When Ac2PuO6 (Pnnm) is calculated with DFT-r2SCAN, the mean atomic volume is 20.0 Å^3/atom.